Calculated properties

crystal; space group; method; result
As2 K1 Rh1 Ru1; I-4m2; r2SCAN meta-GGA; volume per atom 21.7 Å³/atom
In1 Nb3 Ti4; P4/mmm; r2SCAN meta-GGA; "spectral position of the reflectivity minimum 460 nm; dip reflectance 48 %"
Ga2 La1; P6/mmm; r2SCAN meta-GGA; "number of 4p electrons per gallium atom in filled states 2.2; centre of gravity of the occupied Ga 4p states with respect to the Fermi energy -2.27 eV"
Mo2Ir2PtB5; Imm2; r2SCAN meta-GGA; bulk resistivity times mean free path along the axis where the product is largest 24.8 ×10⁻¹⁶ Ω m²
Cl4 K1 Rb1 Sr1; I4mm; r²SCAN + SOC; "VB spin splitting 0.00 meV; conduction band spin-splitting energy 0.00 meV"
Sr2YFe2AlO7; Ima2; r²SCAN+U; "electron effective mass along [100] 0.57 m₀; me* along b 0.80 m₀; electron mass parallel to the c-axis 0.81 m₀"
Co4 Ga5 Ti1; P4/mmm; r2SCAN meta-GGA; "stiffness coefficient c11 246 GPa; stiffness coefficient c12 116 GPa; stiffness coefficient c13 133 GPa; stiffness coefficient c33 219 GPa; stiffness coefficient c44 121 GPa; stiffness coefficient c66 104 GPa"
CoCO3; Pnma; r²SCAN+U; "maximum sphere-projected spin moment 2.62 μB; average spin splitting within 1 eV below the valence band maximum 0.027 eV; mean spin splitting ⟨ΔEs⟩ of the empty bands (lowest 1 eV) 0.011 eV; energy difference E_non-AM − EAM between the most stable non-altermagnetic and altermagnetic orders 1.7 meV per magnetic atom"
Ag3Mg2P5O16; P2/c; r2SCAN meta-GGA; "electron effective mass for density of states calculations 0.58 m₀; electron effective density of states (Nc) at room temperature 1.1e+19 per cm³; energy separation between the two lowest conduction bands 0.24 eV; hole effective mass mh* 11 m₀; hole DOS effective mass 14 m₀; valence-band effective DOS at room temperature 1.4e+21 per cm³"
Ba2 Ga3 In4 Zn1; P-4m2; r2SCAN meta-GGA; "unscreened Drude plasma frequency ħω_p 3.95 eV; minimum unscreened ħω_p over polarizations 2.63 eV; lowest bulk plasmon energy 11.13 eV; Q_LSP (−ε′/ε″) at 633 nm 0.03; solar energy absorption of an opaque layer 38 %; VLT (10 nm film) 17 %"
Cs1 Ga1 O8 Se2; C2/m; r²SCAN shifted to the HSE06 gap; "index of refraction for a-polarized light (589 nm) 1.69; nb(589 nm) 1.69; index of refraction at 589 nm for light polarized perpendicular to the ab-plane 1.71"
Ba1 Rh1 Zn3; C2/m; r2SCAN meta-GGA; "imaginary part of the dielectric constant due to interband transitions at 0.5 eV 82; imaginary part of the dielectric constant due to interband transitions at 0.75 eV 46; imaginary part of the dielectric constant due to interband transitions at 1 eV 28; imaginary part of the dielectric constant due to interband transitions at 1.25 eV 22; imaginary part of the dielectric constant due to interband transitions at 1.5 eV 17; imaginary part of the dielectric constant due to interband transitions at 2 eV 14"
As1 La8 Sb5; I-4; r²SCAN+rVV10; D(EF) with spin-orbit interaction 1.11 per eV per atom
Ce1 Cl6 Ni1; P-31m; r²SCAN+U+rVV10; "electron effective mass for density of states calculations 41 m₀; electron effective density of states (Nc) at room temperature 6.5e+21 per cm³; ΔE to next CB (same spin) 0.00 eV; hole effective mass mh* 3.9 m₀; hole DOS effective mass 5.9 m₀; valence-band effective DOS at room temperature 3.6e+20 per cm³"
Sc8RuIr2; C2/m; r2SCAN meta-GGA; "R at λ = 450 nm 45 %; R at λ = 550 nm 48 %; R at λ = 633 nm 49 %; R at λ = 650 nm 49 %"
Cl4 Cu1 Na2; C2/m; r2SCAN meta-GGA; "electron effective mass for density of states calculations 11 m₀; electron effective density of states (Nc) at room temperature 9.2e+20 per cm³; ΔE to next CB (same spin) 3.80 eV; hole effective mass mh* 8.2 m₀; hole DOS effective mass 6.3 m₀; valence-band effective DOS at room temperature 3.9e+20 per cm³"